Within DFT-PBEsol, monoclinic MgGaSiN3 in #9 ((001)-plane biaxial strain: -1%) is found to have a volume of 10.7 Å³/atom.

Within rVV10, monoclinic tetrathiafulvalene (C6H4S4) (at a pressure of 4 GPa) (remark: without LO-TO splitting) is found to have a top optical phonon of 3169 cm-1.

Within HSEsol, rhombohedral Nb4GaC2 in #166 is found to have a density of states within about 0.2 eV of the Fermi level of 0.334 states/eV per atom.

tetragonal CoNi4 in #87 (applied [110]–[001] shear of +1.5%) was studied in DFT-r2SCAN, where its density of states within about 0.2 eV of the Fermi level equals 1.146 states/eV per atom, its spin polarisation near the Fermi level equals -75.44 %, its largest spin moment on one atom equals 2.000 μB, its energy relative to the unstrained cell equals 1.070 meV/atom and its shear stress equals 2.212 GPa.

Within PET-OMat-S (machine-learned potential), Cu3AsTe4 in Pmn21 (+1.5% biaxial strain in the (001) plane) is found to have an energy relative to the unstrained cell of 3.290 meV/atom and a mean in-plane stress, positive in tension of 1.308 GPa.

Within DFT (LDA), Pd7Al in Fm-3m is found to have a density of states within about 0.2 eV of the Fermi level of 1.288 states/eV per atom.

Within PET-OMat-S (machine-learned potential), tetragonal Ba5In in #123 ([100] axis strained uniaxially by +1%) is found to have an energy relative to the unstrained cell of 0.317 meV/atom and a uniaxial stress, positive in tension of 0.177 GPa.

Within r2SCAN+rVV10, tetragonal AgPbSBr in #129 is found to have an energy of formation of -0.29 eV/atom.

Within DFT-r2SCAN, orthorhombic Au6Ag5 in #71 is found to have a volume of 18.4 Å³/atom.

Within DFT-PBEsol, a free-standing 2D crystal of VS2 (remark: doubtful) is found to have a net moment of 0.05 μB/atom.

tetragonal SrRu2SiP in #107 was studied in DFT-PBEsol, where its energy of formation equals -0.83 eV/atom.

Within DFT-PBEsol, orthorhombic ordered Sn0.75Si0.25O2 in #21 is found to have a static permittivity of 11.1.